When the initial uptake of bis(ethylcyclopentadienyl)ruthenium after the inhibitor 1,3-dimethylimidazol-2-ylidene (100 Pa; a layer with a one-molecule gap in each cell wherever it stays) on pristine Ru(0001) compared with an amorphous Si3N4 surface carrying 4.3 NH2 and 4.3 NH groups per nm² (p_precursor = 10 Pa) is calculated with transition-state theory on r2SCAN+rVV10 (no better than guessing on published processes) (remark: this method missed its lab check on sticking probabilities; first steps on ideal surfaces, not a film's selectivity; one patch of a glass that a learned potential made; the slab has a lower form; this approach missed its lab check on selectivity; uptake on Ru(0001) is rough; uptake on Si3N4 is rough), the log10 of the uptake rate ratio of Ru(0001) to Si3N4 at 150 °C is 21.4, the log10 of the uptake rate ratio of Ru(0001) to Si3N4 at 250 °C is 17.3 and the log10 of the uptake rate ratio of Ru(0001) to Si3N4 at 350 °C is 14.5.